First-principles data

Task: estimate the rev-vdW-DF2 result for CH3CH2CH2CH3 adsorbed on Co/Si-terminated CoSi2(110).
Answer: longest C-C bond length in the adsorbate 1.53 Å

Task: estimate the r²SCAN result for Al on Si's site next to Sn on Si's site in alpha-quartz SiO2 [P3221] (net spin 1 μB at charge 0 and 0 μB at charge -1) (remark: the pair isn't bound at some charges; from an extrapolated curve; such values missed their lab check).
Answer: relaxation energy in charge state 0, from the equilibrium geometry of charge state -1 0.64 eV and Huang–Rhys factor in charge state 0, starting from the geometry of charge state -1 15

Q: What does r²SCAN give for an In atom (with a share of the trapped electrons; neighbours O at 2.14, 2.15, 2.18 and 2.39 Å; nearest metal In at 2.98 Å; 2.41 Å from the defect) at interstitial H (charge -1; as a hydroxyl; nearest metals In at 2.4 Å, In at 2.5 Å, Zn at 2.6 Å, In at 2.7 Å and In at 2.8 Å) in amorphous indium-zinc oxide (2:1 In:Zn) (remark: such values missed their lab check, which had only other elements; a learned potential made the glass; it may ionize in a larger cell; metals trap two of the electrons, and in HSE06 such forms are almost never as stable as charge +1; includes a lasting rearrangement of the glass; the sign means little, as η is near 1)?
A: The ¹¹⁵In quadrupolar coupling constant C_Q is -174 MHz and the EFG tensor asymmetry is 0.97.

Q: What does transition-state theory on PBEsol with r²SCAN+rVV10's prefactor give for the Ni monomer on monolayer WS2 (remark: the same calculation in r2SCAN+rVV10 missed its lab check on barriers)?
A: The rate constant k_hop(25 °C) per path, easiest direction is 0.00021 s⁻¹, the rate constant k_hop(100 °C) per path, easiest direction is 0.42 s⁻¹, the rate constant k_hop(250 °C) per path, easiest direction is 2400 s⁻¹ and the rate constant k_hop(400 °C) per path, easiest direction is 300000 s⁻¹.

Task: estimate the harmonic transition-state theory on rev-vdW-DF2 result for Pt(CH2CCH2)* → Pt* + CH2CCH2* on the Pt(111) surface (remark: this method missed its lab check on barriers; the saddle has no imaginary mode on a rigid slab).
Answer: 200 °C forward rate constant, log10(k/s⁻¹) 5.9, 300 °C forward rate constant, log10(k/s⁻¹) 7.2, 400 °C forward rate constant, log10(k/s⁻¹) 8.0 and log₁₀(k_−1/s⁻¹), reverse step, per site with θ = 1 for each reacting adsorbate, T = 300 °C 9.5

Task: estimate the r²SCAN+rVV10 result for a bilayer of α-In2Se3-type Al2Te3 (fourfold side down) on α-In2Se3-type Al2Te3 (fourfold side up) with its upper layer shifted 5/12 of the cell's long diagonal from AcBbA AcCbA stacking (sites lettered from the bottom, anions in capitals, AcBbA BaAcB is at 1/3) (remark: not checked against measurements).
Answer: energy relative to AcBbA BaAcB stacking 8.68 meV per unit cell and interlayer separation measured between the facing planes of atoms 3.698 Å

Task: estimate the r²SCAN+rVV10 result for polar orthorhombic (space group No. 29) HfO2 with Ca on 3.12% of cation sites, compensating V_O on 1.56% and uncompensated V_O on 3.12% of O sites (all stresses relaxed to zero, one SQS model Hf31CaO61, homogeneous (not domain-wall) switching with polar and spacer layers swapped).
Answer: mean anion displacement relative to the cations 0.546 Å and effective anion charge averaged over the switching path -2.01 e

Q: What does ωB97M-V/C-PCM//B3LYP-D4 give for Ge–N bond cleavage in GeF3-NHGe(OH)3 (a cluster model of the oxidized germanium nitride surface) by F⁻ in aqueous solution (extra explicit waters: 3, etchant: 1 M, mechanism: associative) (remark: this method missed its lab check)?
A: The Gibbs free energy of the first transition state (Ge-F bond formation) relative to the separated reactants at 25 °C is 13.0 kJ/mol, the relative Gibbs energy of intermediate 1 (adduct, 25 °C, separated reactants = 0) is -64.4 kJ/mol, the relative free energy of TS2 at 25 °C (Ge-O bond formation, separated reactants taken as zero) is -53.0 kJ/mol, the free energy of intermediate 2 (an adduct) with respect to the isolated reactants at 25 °C is -63.1 kJ/mol, the relative free energy of TS3 (3 H transfers, 25 °C, isolated reactants = 0) is -34.5 kJ/mol and the free energy of adduct intermediate IM3 with respect to the isolated reactants at 25 °C is -110.3 kJ/mol.

Q: What does ωB97X-D3(BJ) give for the abstraction reaction OH + Ir(Me-amd)(CO)2 → H2O + Ir(CH3NC(CH2)NCH3)(CO)2 (gas phase) (Me-amd: N,N'-dimethylacetamidinate)?
A: The distance between the C and H atoms of the reacting bond in the first reactant is 1.10 Å, the C-H Mayer BO (reacting bond, reactant 1) is 0.94, the Hirshfeld atomic charge on iridium in reactant 1 is 0.06 e and the partial charge on the reacting carbon atom of the first reactant (Hirshfeld) is -0.10 e.

Q: What does ωB97X-D3(BJ) give for the gas-phase reaction Si(CH3)3(OCH3) + CH3OH → Si(CH3)2(OCH3)2 + CH4?
A: The distance between the Si and C atoms of the reacting bond in the first reactant is 1.87 Å, the Si-C Mayer BO (reacting bond, reactant 1) is 1.12, the Hirshfeld atomic charge on silicon in reactant 1 is 0.43 e, the length of the reacting H–O bond in the second reactant is 0.96 Å and the Mayer bond order of the reacting H-O bond in the second reactant is 0.98.

Task: estimate the ωB97X-D3(BJ) result for the gas-phase protolysis Pt(CH3)3Cp + HCl → Pt(CH3)3Cl + CpH.
Answer: entropy of reaction at 298 K and 1 bar 39.2 J/(mol K) and ΔZPVE from reactants to products 7.0 kJ/mol

Task: estimate the r²SCAN-D4//ωB97X-D3(BJ) result for the product complex of the gas-phase abstraction Rh(C2H4)2(acac) + O → Rh(CH3C(O)CHC(CH2)O)(C2H4)2 + OH (triplet; acac: acetylacetonate) (remark: not checked against measurements).
Answer: H − H(separated reactants) at 298 K -197.4 kJ/mol